Q: What does r²SCAN give for HfNbV₂C₄ [Pmm2]?
A: The formation energy per atom is -0.67 eV per atom.

Task: estimate the r²SCAN result for ε-TiO.
Answer: D(E) averaged from about 0.4 eV below to about 0.4 eV above E_F 0.192 states/eV per atom

Task: estimate the LDA result for AgCuAl₂Se₄ [I-4] (pressure: 4 GPa).
Answer: computed electronic band gap 1.19 eV

Q: What does PBEsol give for BaMg₈As₆ [R-3] (remark: without LO-TO splitting)?
A: The top zone-centre optical mode is 304 cm⁻¹.

Task: estimate the PBEsol result for ScIn [P4/mmm].
Answer: volume 21.6 Å3/atom

Q: What does r²SCAN give for Ru₄Al₃Sn [Pmmm] (lattice fixed to that of Ru₄Al₃Ge)?
A: The computed electronic band gap is 0.00 eV.

Q: What does PBEsol give for CuInSiO₄ [Imma]?
A: The Voigt–Reuss–Hill shear modulus is 50.22 GPa, the VRH Young's modulus is 134.6 GPa, the VRH Poisson's ratio is 0.340, the longitudinal acoustic velocity (polycrystalline average) is 5.969 km/s and the polycrystalline shear wave velocity is 2.939 km/s.

Task: estimate the PBEsol+SOC result for TaTiCN [P-6m2] (on the lattice of TaWCN).
Answer: computed electronic band gap 0.00 eV

Task: estimate the HSE06 result for V2MoSi [Ama2].
Answer: computed electronic band gap 0.00 eV

Task: estimate the PBEsol result for beta-LiAl [Fd-3m].
Answer: D(E) averaged from about 0.2 eV below to about 0.2 eV above E_F 0.198 states/eV per atom, mean carrier speed at the Fermi energy 5.395 10⁵ m/s, free-carrier plasma energy averaged over all directions 3.029 eV and ⟨ρλ⟩ (orientational average) 31.60 10⁻¹⁶ Ω m²

Q: What does PBEsol give for AlPS₄ [I-4] (+1.5% (001) biaxial strain)?
A: The minimum optical phonon frequency ω_min at the Γ point (imaginary modes negative) is 99.93 cm⁻¹.

Q: What does PBEsol give for Ti5MoSb2 [P-4m2]?
A: The elastic modulus C33 is 266.5 GPa, the elastic modulus C44 is 20.86 GPa, the VRH Poisson's ratio is 0.385, the longitudinal acoustic velocity (polycrystalline average) is 5.243 km/s, the polycrystalline shear wave velocity is 2.264 km/s and the Debye temperature from elastic wave velocities is 297.5 K.